DFT results

hybrid DFT (HSE06) gives the Si$_{\mathrm{Ga}}$–C$_{\mathrm{O}}$ center in monoclinic gallium(III) oxide (charge 0, spin 1/2, on the Ga site with 4 O at a mean 1.84 Å and the O site with 3 Ga at a mean 1.87 Å, about C1 symmetry, nucleus: Ga with 1 C at 1.94 Å and 5 O at 1.98 to 2.20 Å, 1.94 Å from the atom with the most spin) (remark: the isotropic part lacks core polarization) a ⁶⁹Ga principal hyperfine coupling constant (smallest in magnitude) of -189 MHz, a ⁶⁹Ga principal hyperfine coupling constant (second largest in magnitude) of -202 MHz and a ⁶⁹Ga principal hyperfine coupling constant (largest in magnitude) of -204 MHz.

hybrid DFT (HSE06) predicts that the V$_{\mathrm{Ga}}$–Be$_{\mathrm{Ga}}$ center in α-gallium(III) nitride (charge -1, spin 3/2, about C1 symmetry, nucleus: Ga with 4 N at 1.92 to 1.95 Å, 5.23 Å from the atom with the most spin) (remark: the isotropic part lacks core polarization) has a ⁶⁹Ga principal hyperfine coupling constant (smallest in magnitude) of -33.1 MHz, a ⁶⁹Ga principal hyperfine coupling constant (second largest in magnitude) of -33.7 MHz and a ⁶⁹Ga principal hyperfine coupling constant (largest in magnitude) of -34.2 MHz.

hybrid DFT (HSE06) predicts that the Zn$_{\mathrm{Ga}}$–Mg$_{\mathrm{Ga}}$ center in zinc-blende gallium(III) phosphide (No. 216) (charge -1, spin 1/2, about Cs symmetry, nucleus: Ga with 4 P at 2.32 to 2.37 Å, 2.32 Å from the atom with the most spin, mean of 2 alike) (remark: probably depends on the cell's size; the isotropic part lacks core polarization) has a ⁶⁹Ga principal hyperfine coupling constant (smallest in magnitude) of -44.1 MHz, a ⁶⁹Ga principal hyperfine coupling constant (second largest in magnitude) of -44.9 MHz and a ⁶⁹Ga principal hyperfine coupling constant (largest in magnitude) of -47.7 MHz.